Simulation summary

tetragonal LiBe$_2$GaSe$_4$ in I$\bar{4}$, temperature: 300 by r2SCAN+rVV10 → lattice thermal conductivity along [001] at 300 K obtained by solving the BTE with r2SCAN force constants 17.42 W m-1 K-1
cubic Si$_{19}$C$_4$ in P$\bar{4}$3n, temperature: 300 by DFT-r2SCAN → lattice thermal conductivity along [001] at 300 K obtained by solving the BTE with r2SCAN force constants 53.42 W m-1 K-1
CaDyLuTa2WN6 in C2221, temperature: 300 by DFT-r2SCAN → lattice thermal conductivity along [001] at 300 K obtained by solving the BTE with r2SCAN force constants 20.92 W m-1 K-1
cubic KBaHfTaO$_6$ in F$\bar{4}$3m, temperature: 300, grain: 20 by DFT-r2SCAN → lattice thermal conductivity along [001] at 300 K obtained by solving the BTE with r2SCAN force constants 9.48 W m-1 K-1